Pd substituting for one Si atom at a depth of 1.9 Å in Si-terminated PtSi(011) (indices refer to a cell with b < a < c) was studied in rev-vdW-DF2, where its h_Pd above the clean-surface top atomic plane equals -2.05 angstrom, its off-site relaxation distance of palladium equals 0.29 angstrom, its Pd–Si nearest-neighbour distance equals 2.38 angstrom, its Pd–Pt nearest-neighbour distance equals 2.66 angstrom, its Pd Bader charge equals -0.32 e and its Δr_max (host atoms) equals 0.54 angstrom.